{"compound": "F atom elimination from InHFCl upon gas-phase electron capture to leave the InHCl⁻ anion", "method": "PBE0-D3(BJ)//ωB97X-D3(BJ)", "remark": "not checked against measurements", "thermochemical threshold at 0 K [eV]": 2.51}
{"compound": "gas-phase ligand-exchange reaction InCl3 + Zn(C2H5)2 → In(C2H5)Cl2 + Zn(C2H5)Cl", "method": "ωB97M-V//ωB97X-D3(BJ)", "remark": "not checked against measurements", "enthalpy change from reactants to products at 298 K [kJ mol⁻¹]": -66.4, "ΔG_r at 1 bar and 100 °C [kJ mol⁻¹]": -70.1, "ΔG_r at 1 bar and 200 °C [kJ mol⁻¹]": -70.9, "ΔG_r at 1 bar and 300 °C [kJ mol⁻¹]": -71.8, "ΔG_r at 1 bar and 400 °C [kJ mol⁻¹]": -72.6}
{"compound": "Si0.5Ge0.5(100)(2×1) with one Cl per dimer atom", "system": "etch step (*Ge)(*GeCl)(*Si)SiCl + HCl(g) → (*Ge)(*GeCl)SiCl2 + *SiH (HCl breaking the Si-Si back bond), 1.22 nm² surface cell", "method": "RPBE//r²SCAN+rVV10", "remark": "not checked against measurements; one random arrangement of the alloy", "pre-reaction adsorption energy, negative for a bound state [eV]": 0.07, "energy of reaction, separated reactants to product [eV]": 0.69}
{"compound": "β-silicon nitride", "system": "Ge on the N site (Ge_N), N site with 3 Si ligands, mean bond length 1.74 Å, net spin moment 1 μB when the charge is -2 and 0 μB when it is -3", "method": "r2SCAN meta-GGA", "remark": "it has rearranged away from the named sites; one charge is never the lowest (negative U); such values missed their lab check", "reorganization energy in charge state -2, from the optimized geometry of charge state -3 [eV]": 1.67, "Huang–Rhys factor in charge state -2, starting from the geometry of charge state -3": 31, "effective phonon energy ħΩ in charge state -2, along the -2/-3 configuration coordinate [meV]": 50, "reorganization energy in charge state -3, from the optimized geometry of charge state -2 [eV]": 1.41, "Huang–Rhys factor in charge state -3, starting from the geometry of charge state -2": 22, "effective phonon energy ħΩ in charge state -3, along the -2/-3 configuration coordinate [meV]": 60}
{"compound": "gas-phase dissociation 1,3-C4F6 → CF2CFCFCF + F", "system": "parent molecule: hexafluoro-1,3-butadiene", "method": "PBE0-D3(BJ)//ωB97X-D3(BJ)", "remark": "not checked against measurements", "0 K bond dissociation energy [eV]": 5.40}
{"compound": "α-quartz silica", "space_group": "P3_221", "system": "Si vacancy adjacent to C on the Si site (V_Si–C_Si), charge -3, spin 1/2, about C1 symmetry, nucleus: O with 1 Si at 1.60 Å, with the most spin", "method": "DD-PBE0 on HSE06 geometries", "remark": "HSE06, which gave the structure, may spread the hole too far", "isotropic hyperfine interaction with the oxygen-17 nucleus [MHz]": -98.3, "A_dip(¹⁷O) (A∥ = A_iso + 2A_dip) [MHz]": -106, "¹⁷O C_Q [MHz]": -11.4, "local spin population from Voronoi analysis [electrons]": 0.685}
{"compound": "amorphous 1:1:4 indium-gallium-zinc oxide", "system": "O atom (of a hydroxyl; neighbours Ga at 1.99 Å (which has 5 O), Zn at 2.01 Å (4 O), Zn at 2.18 Å (5 O); H at 0.979 Å; 0.98 Å from the defect) at interstitial H (charge +1; as a hydroxyl; nearest metals Zn at 2.4 Å, Ga at 2.5 Å, Zn at 2.7 Å, Zn at 2.7 Å and Zn at 2.7 Å), 1 eV broadening, energies calibrated against the measured ZnO peak", "method": "r²SCAN with a full core hole", "remark": "not checked against measurements; a learned potential made the glass; includes a lasting rearrangement of the glass", "cross section at the 1st of 2 maxima in the O K-edge NEXAFS spectrum [Mb]": 1.11, "peak absorption cross section at the oxygen K edge (2nd peak out of 2) [Mb]": 1.27}
{"compound": "wurtzite AlN", "space_group": "P63mc", "system": "N on Al's site, net spin 2 μB at charge -2 and 1 μB at charge -3, in a metastable form at charge -3", "method": "r²SCAN + one-dimensional multiphonon theory with HSE06 coupling", "remark": "such values missed their lab check badly, and real capture can be far faster", "direct non-radiative multiphonon capture cross-section for electrons at 300 K, defect initially in charge state -2 [cm²]": 1.1e-18}
{"compound": "MoO(OH)* → MoO2* + H* on the Si-terminated Mo5Si3(110) surface", "method": "r²SCAN+rVV10//rev-vdW-DF2", "remark": "the same calculation in rev-vdW-DF2 missed its lab check", "forward activation barrier from the adsorbed reactant [eV]": 1.13}
{"compound": "amorphous InGaZnO4 of low density (5.24 g/cm³)", "system": "O atom (bonded to 3 In and 1 Ga; 3.23 Å from the defect) at an O vacancy holding one H (charge -1; as H on metal; the missing O was bonded to 2 Ga and 1 Zn; nearest metals Zn at 1.5 Å, Ga at 1.7 Å, Ga at 2.1 Å, In at 3.3 Å and In at 3.8 Å)", "method": "r2SCAN meta-GGA", "remark": "such values missed their lab check; a learned potential made the glass; metals trap two of the electrons, and in HSE06 such forms are almost never as stable as charge +1", "¹⁷O quadrupole coupling C_Q (eQV_zz/h) [MHz]": 2.07, "EFG tensor asymmetry": 0.56}
{"compound": "amorphous Si36F8O68 representing fluorosilicate glass (SiOF) with 7 at.% F", "system": "one Xe atom, diffusion bottleneck in one simulation cell, ring of 11 Si + 11 O, center 1.55 Å from the nearest unperturbed host atom, closest contact d(Xe–F) = 2.80 Å", "method": "r²SCAN+rVV10", "remark": "the glass is a bond-switching model", "length of the jump through the saddle point [Å]": 2.6, "max net atomic shift over the hop (glass atoms only) [Å]": 1.7, "activation energy for that single hop out of the shallower well (coarser computational settings) [eV]": 0.31, "diffusion barrier of that individual hop from its more stable site, with coarser settings [eV]": 0.53}
{"compound": "gaseous In(MeCp)Me2", "system": "name: dimethyl(methylcyclopentadienyl)indium", "method": "ωB97M-V//ωB97X-D3(BJ)", "remark": "not checked against measurements", "vertical ionization potential [eV]": 7.72, "ionization energy (adiabatic) [eV]": 7.12, "adiabatic electron affinity EA_ad (anion undergoes rearrangement) [eV]": 0.52, "vertical detachment energy of the rearranged anion [eV]": 1.48}
{"compound": "SiHClI + F⁻ channel of DEA to gaseous SiHFClI", "method": "B2GP-PLYP-D3(BJ)//ωB97X-D3(BJ)", "remark": "not checked against measurements", "thermochemical threshold at 0 K [eV]": 3.05}
{"compound": "Y substituting for Hf paired with an O vacancy at the 180° domain wall on (110) in polar orthorhombic (Pca2₁) HfO2", "system": "with the tetragonal pattern reversed and the polar layers in register, charge +1, defect at (0, 0, 0) and (0.25, -0.25, 0.25) of the non-polar parent's cell, 3-fold O site, one defect per 73 Å² of wall, wall moving with oxygen crossing the cation plane", "method": "r²SCAN on r²SCAN+rVV10 geometries", "remark": "not checked against measurements; depends on the cell's width", "intrinsic domain-wall motion barrier (no defect) for the same wall area [eV]": 0.283}
{"compound": "zinc blende gallium arsenide", "system": "Ge on the As site (Ge_As), in the q = -1 charge state", "method": "r2SCAN meta-GGA", "Ge–Ga distance to the 4 nearest Ga neighbors [Å]": 2.40, "Ge–Ga bond-stretching force constant (4 nearest Ga neighbours) [eV/Å²]": 7.6}
{"compound": "Si2N2O", "space_group": "Cmc21", "system": "Al on Si's site, net spin 1 μB at charge 0 and 0 μB at charge -1", "method": "HISS", "remark": "such values missed their lab check", "vertical photoluminescence energy for electron capture at charge 0 [eV]": 4.96, "Franck-Condon photoionization energy for electron release from charge -1 [eV]": 7.24, "vertical optical emission energy, defect to valence band, charge -1 before capture [eV]": 0.19, "vertical photoionization energy for hole emission from charge state 0 [eV]": 2.47}
{"compound": "cubic aluminum antimonide", "space_group": "F-43m", "system": "Ru in an interstitial position (Ru_i), atoms exchanged with reservoirs of the pure elements", "method": "r²SCAN+rVV10 with HSE06 band edges", "remark": "a lower state may be missing; not checked against measurements", "defect formation energy at mid-gap [eV]": 1.86, "equilibrium charge state for a mid-gap Fermi level [e]": 0.00}
{"compound": "bare W(110) surface", "system": "one impact of a neutral 50 eV Ar atom, normally incident, aimed 0.87 Å from a top-layer W atom and 0.84 Å from one 2.1 Å deep, substrate temperature 0 K, depths relative to the highest substrate atom, negative above it", "method": "r²SCAN molecular dynamics", "remark": "one trajectory, not a mean", "E_kin of the projectile at 0.8 fs [eV]": 50.02, "E_kin of the projectile at 5 fs [eV]": 49.98, "E_kin of the projectile at 9.2 fs [eV]": 49.75, "E_kin of the projectile at 13.4 fs [eV]": 48.67, "E_kin of the projectile at 17.7 fs [eV]": 41.72, "E_kin of the projectile at 22.9 fs [eV]": 17.08}
{"compound": "4H-SiC", "space_group": "P63mc", "system": "Mg on Si's site, 4H polytype, quasi-cubic (k) Si site, charge -2, no free-carrier scattering, 1e20 defects/cm³, averaged over directions", "method": "HSE06 (partly with r²SCAN force constants) + T-matrix and Boltzmann transport", "remark": "the same calculation in r2SCAN missed its lab check on dopants that give free carriers; the defect's scattering is probably a little low", "lattice thermal conductivity κ_L at 300 K including only the force-constant perturbation of the defect [W/m·K]": 307}
{"compound": "clean molybdenum (110) versus OH-terminated amorphous SiO2 (4.1 OH/nm²)", "system": "initial uptake of trimethylaluminium with no inhibitor, 10 Pa precursor partial pressure", "method": "transition-state theory on rev-vdW-DF2//r²SCAN+rVV10 (no better than guessing on published processes)", "remark": "this method missed its lab check on sticking probabilities; first steps on ideal surfaces, not a film's selectivity; one patch of a glass that a learned potential made; the slab has a lower form; this approach missed its lab check on selectivity; uptake on Mo(110) may be too high", "log10 of the ratio of the uptake rate on Mo(110) to that on SiO2 at 150 °C": 0.0, "log10 of the ratio of the uptake rate on Mo(110) to that on SiO2 at 250 °C": 0.0, "log10 of the ratio of the uptake rate on Mo(110) to that on SiO2 at 350 °C": 0.0}
{"compound": "gas-phase dissociation Si(CH2SiMe3)Cl3 → SiCl3 + CH2SiMe3", "method": "r²SCAN-D4//ωB97X-D3(BJ)", "remark": "not checked against measurements", "0 K bond dissociation energy [eV]": 3.71}
{"compound": "the aqueous cleavage of the Ge-O bond of GeF3-OSiH3 (a cluster model of SiGe's oxide) by H2O2 (keeping its O-O bond)", "system": "3 further explicit waters, etchant at 1 mol/L, associative path", "method": "LC-ωPBE-D3(BJ)/SMD//B3LYP-D4", "remark": "this method missed its lab check; no saddle was found, so a constrained structure stands in for it", "Gibbs energy of activation for TS1 measured from the separated reactants (Ge-O formation and H transfer, 25 °C) [kJ mol⁻¹]": 37.1}
{"compound": "gas-phase dissociative electron attachment e⁻ + In(O)Me → InMe + O⁻", "method": "ωB97M-V//ωB97X-D3(BJ)", "remark": "not checked against measurements", "thermochemical threshold at 0 K [eV]": 1.82}
{"compound": "bare Ru(0001) surface", "system": "(cyclopentadienyl)tris(dimethylamido)hafnium adsorbed on a full inhibitor layer of C6H6 (bound by C6H6 → C6H6*; 2.5 per nm²), less one molecule per cell,, 1.57 nm² surface unit cell, gas-phase pressure of 10 Pa", "method": "transition-state theory on optB88-vdW//r²SCAN+rVV10", "remark": "not checked against measurements; with estimated vibrations", "lg θ_eq for molecular adsorption at 250 °C, with no reactions considered": -5.0}